{"compound": "otherwise clean Si(001)-(2×1)", "system": "reaction F* + H* → HF(g) (recombinative desorption) at neighbouring atoms of two dimers in one row (Si-F and Ge-H), simulation cell of area 2.36 nm²", "method": "HSE06-D3(BJ)//r2SCAN+rVV10", "remark": "its k-points omit Γ, so the gap may be too wide; the reference surface relaxed to a lower form", "calculated gap of the thin slab with its surface states (before the step) [eV]": 0.94, "highest occupied level of the slab (before the step, relative to vacuum) [eV]": -5.48, "lowest unoccupied level of the slab (before the step, relative to vacuum) [eV]": -4.53, "calculated gap of the thin slab with its surface states (at the transition state) [eV]": 0.84, "calculated gap of the thin slab with its surface states (after the step, with any gaseous product gone) [eV]": 0.95, "highest occupied level of the slab (after the step, with any gaseous product gone, relative to vacuum) [eV]": -5.48}
{"compound": "hydroxylated α-cristobalite SiO2(101) (single silanols, 4.9 OH/nm²)", "system": "reaction Ge-O-H* + SiH3(NiPr2) → Ge-O-SiH3* + HNiPr2 (next cycle's ligand exchange; following O-H* + GeCl4 → O-GeCl3* + HCl and then O-GeCl3* + H2O → O-GeCl2(OH)* + HCl and then O-GeCl2(OH)* + H2O → O-GeCl(OH)2* + HCl and then O-GeCl(OH)2* + H2O → O-Ge(OH)3* + HCl; the grafted Ge is bonded to one O of the surface), simulation cell of area 1.63 nm²", "method": "r2SCAN+rVV10", "remark": "the saddle covers only a later part of the step", "calculated gap of the thin slab with its surface states (at the transition state) [eV]": 5.61}
{"compound": "H-terminated Ge(110) (one H per surface Ge atom)", "system": "etch step (*Ge)(*GeH)2Ge• + CF4(g) → (*Ge)(*GeH)2GeF + CF3(g) (the dangling bond taking F from CF4), in-plane cell area of 1.36 nm²", "method": "HSE06-D3(BJ)//r2SCAN+rVV10", "remark": "its k-points omit Γ, so the gap may be too wide", "calculated gap of the thin slab with its surface states (before the step) [eV]": 1.14, "highest occupied level of the slab (before the step, relative to vacuum) [eV]": -5.04, "lowest unoccupied level of the slab (before the step, relative to vacuum) [eV]": -3.90, "calculated gap of the thin slab with its surface states (at the transition state) [eV]": 1.33, "calculated gap of the thin slab with its surface states (after the step, with any gaseous product gone) [eV]": 2.48, "highest occupied level of the slab (after the step, with any gaseous product gone, relative to vacuum) [eV]": -5.36}
{"compound": "(0001) face of beta-Si3N4 bearing 6.0 chlorine atoms and 6.0 NH groups per square nanometer", "system": "etch step (*N)2(*NH)SiCl + HCl(g) + H2O(g) → (*N)(*NH)SiCl2 + *NH + H2O(g) (HCl breaking the Si-N back bond (to *N), with H2O as the proton's relay), in-plane cell area of 1.50 nm²", "method": "HSE06-D3(BJ)//r2SCAN+rVV10", "remark": "one edge is a state of the slab's back", "calculated gap of the thin slab with its surface states (before the step) [eV]": 4.97, "highest occupied level of the slab (before the step, relative to vacuum) [eV]": -7.07, "lowest unoccupied level of the slab (before the step, relative to vacuum) [eV]": -2.10}